Simulation summary

## low-density a-InGaZnO4 model with ρ = 5.24 g·cm⁻³, O atom (bonded to 2 In, 1 Ga and 1 Zn; 3.86 Å from the defect) at interstitial H (charge +1; as a hydroxyl; nearest metals Ga at 2.4 Å, Zn at 2.4 Å, In at 3.1 Å, Ga at 3.3 Å and Ga at 3.3 Å)
LAK on r2SCAN geometries results
remark: such values missed their lab check; a learned potential made the glass; the sign means little, as η is near 1
oxygen-17 quadrupolar coupling C_Q: -2.13 MHz

## one Sn atom on free-standing graphene with a four-atom hole (one C and its three neighbours) whose 6 rim atoms each carry one H, where it lands
r2SCAN+rVV10 results
Bader charge on the Sn atom: 0.95 e
μ_Sn (Hirshfeld): 0.00 μ_B
net spin moment: 0 μ_B
shortest Sn-C distance: 2.30 Å